Calculated properties

- niobium manganese phosphide (NbMn₄P₂) (space group P4₂/mnm): r2SCAN asymptotic Curie temperature -846 K
- Co₂HfIr₂Zn₂Zr (space group P4̄m2): r2SCAN EFG asymmetry parameter η at the Hf site 0.09
- lanthanum monoxide (LaO) (space group P6₃/m): r2SCAN+rVV10 density of states at the Fermi level 0.36 per eV per atom, bare electronic specific heat coefficient γ 1.72 mJ/(mol K²)
- intermetallic HfPt₂Au (space group P4/mmm), 197Au Mössbauer spectrum: r2SCAN quadrupole splitting (QS) at the Au site 2.06 mm/s, EFG tensor eigenvalue V_zz for Au 19.5 ×10²¹ V/m², EFG asymmetry parameter η at the Au site 0.00
- monolayer phosphorene supported on Al(111): r2SCAN+rVV10 sheet-induced vacuum level shift 0.421 eV
- Ag₂BaSe₄Si (space group I4̄2m): GW (G0W0@r2SCAN) calculated E_g (direct) 2.29 eV, bandgap calculated with spin–orbit coupling (SOC) 1.51 eV, calculated smallest direct gap including spin–orbit coupling (SOC) 2.29 eV; vs expt.: band gap 1.83 eV (tetragonal)
- α-BiB3O6 (space group C2), at 300 K: r2SCAN frequency ω at which the normalized cumulative κ_L reaches 50% 56 1/cm, frequency ω at which the normalized cumulative κ_L reaches 90% 517 1/cm
- titanium gold silicide (Ti₅Au₂Si₂) (space group Cmce): r2SCAN EFG tensor eigenvalue V_zz for Au -20.2 ×10²¹ V/m², EFG asymmetry parameter η at the Au site 0.90, magnitude of the Au quadrupole coupling constant 268 MHz, highest-frequency Au NQR line 151 MHz, EFG tensor eigenvalue V_zz for Si 1.62 ×10²¹ V/m², EFG asymmetry parameter η at the Si site 0.19
- cubic Cu₃TaSe₄(110)/tetragonal Cu₂CdSnTe₄(101) junction: r2SCAN+rVV10 with HSE06 band edges (remark: this method missed its lab check) valence band offset E_v(Cu₃TaSe₄) − E_v(Cu₂CdSnTe₄) -0.63 eV
- strontium aluminum iridium oxide (SrAlIrO₆) (space group P312): HSE06 calculated electronic band gap 1.0 eV
- bismuth palladium oxide (Bi₂PdO₄) (space group P4/ncc), conduction electrons: r2SCAN with spin–orbit coupling (remark: The undoped crystal's own electrons and holes change the coefficient by 10 μV/K or more up to 10¹⁹ per cm³ at 300 K, up to 10²⁰ at 600 K and up to 10²⁰ at 900 K, and the second set's often at heavier doping and lower temperature too. Those values, of which some even have their sign reversed, hang on the gap, and on giving electrons and holes the same relaxation time. r2SCAN usually makes a gap too narrow. HSE06 gives these bands a gap of 1.43 eV) Seebeck coefficient (1e+18 cm⁻³ doping, 600 K) 8 uV/K
- yttrium scandium oxide (YSc₃O₆) (space group Ia3̄), Sc self-interstitial: r2SCAN with HSE06 band edges (remark: further charges may be stable) (+2/+1) level relative to the valence band maximum 4.33 eV, (+2/+1) level's depth below the conduction band minimum 1.08 eV